Simulation summary

According to rVV10, trigonal InVSbF$_6$ [P3] has a largest on-site spin moment of 2.282 μB.
At the DFT-LDA level, orthorhombic Na$_3$BaCa$_2$Sb$_2$Bi [Amm2] shows a direction-averaged hole mass m$_h$ (harmonic mean) of 0.223 m0.
At the AM05 level, hexagonal GaCoLa$_3$S$_7$ [P6$_3$] (remark: doubtful: the moment doesn't fit the electron count, so bands are partly filled on this k-mesh) shows a largest on-site spin moment of 2.199 μB.
At the DFT-LDA level, a substitutional P impurity at the Ge site (PGe) (site 4 of 4) in monoclinic ordered Sn$_{0.5}$Ge$_{0.5}$ [Cm] (on 1 of 16 sublattice sites) shows an electronic density of states near the Fermi level (within about 0.4 eV) of 0.194 states/eV per atom.
According to DFT-LDA, the (100) surface plane of orthorhombic Ir$_2$MoTi$_3$ [Cmmm] (t$_{film}$ = 10.9 Å) has a work function Φ of 4.36 eV.
According to PET-OMat-S (machine-learned potential), the (101) surface plane of tetragonal NiIr$_4$W$_5$ [P4/mmm] (t$_{film}$ = 10.8 Å) has a surface energy per unit area of 2.96 J/m².
According to HSE06 hybrid DFT, a substitutional O impurity at the F site (OF) in rhombohedral InCsF$_3$ [R$\bar{3}$] (on 1 of 18 sublattice sites) (remark: doubtful: the k-mesh, or the interpolation on it, may be too coarse) has a calculated widest band gap in the vicinity of the Fermi level of 0.919 eV, a total spin magnetic moment of the cell of 0.500 μB and a largest on-site spin moment of 0.251 μB.
At the DFT-LDA level, the (100) surface plane of tetragonal Sc$_4$YN$_5$ [I4/m] (t$_{film}$ = 3.6 Å) (remark: doubtful: it includes the strain energy of another functional's geometry) shows a surface energy per unit area of 1.85 J/m².
According to HSE06 hybrid DFT, the (100) surface plane of tetragonal Pd$_3$Ir [I4/mmm] (t$_{film}$ = 3.9 Å) (remark: doubtful: it includes the strain energy of another functional's geometry) has a surface energy per unit area of 1.76 J/m².
At the HSE06 hybrid DFT level, tetragonal PbZrO$_4$ [I4$_1$/a] shows a volume per atom of 12.0 Å3/atom.
According to DFT (PBEsol), a substitutional Ti impurity at the Ca site (TiCa) in orthorhombic CuCaSrGe$_2$Si [Fmmm] (on 1 of 4 sublattice sites) has an electronic density of states near the Fermi level (within about 0.4 eV) of 0.353 states/eV per atom and a spin polarization near E$_F$ of 6.94 %.
At the SOGGA level, the (010) surface plane of orthorhombic ordered Cd$_{0.2}$Zn$_{0.8}$S [Imm2] (t$_{film}$ = 9.6 Å) (remark: doubtful: it includes the strain energy of another functional's geometry) shows a surface energy per unit area of 0.49 J/m².
At the DFT (PBEsol) level, a substitutional Al impurity at the Ge site (AlGe) (site 8 of 9) in monoclinic ordered Ge$_{0.5625}$Si$_{0.4375}$ [Cm] (on 1 of 18 sublattice sites) (remark: doubtful: it relaxed to a cell whose proportions differ from the given one's by over 8%) shows a substitution energy of 0.59 eV.
At the r2SCAN meta-GGA level, the (101) surface plane of tetragonal Hg$_2$SiTe$_4$ [I$\bar{4}$2m] (t$_{film}$ = 11.1 Å) shows a surface energy per unit area of 0.15 J/m².
According to HSE06 hybrid DFT, the (110) surface of V2Mo [I4/mmm] (6.4 Å film) has an electronic density of states near the Fermi level (within about 0.2 eV) of 0.817 states/eV per atom.
According to r2SCAN meta-GGA, In substituting for Si (4-fold site) in Ca2MgPt4Si3 [P-4m2] (1 in 12) has an a of 4.189 Å, a cell length c of 10.40 Å, a ⟨d⟩ from the doped site to its 4 NNs of 2.819 Å and an atomic volume change ΔΩ/Ω$_0$ of 1.577 %.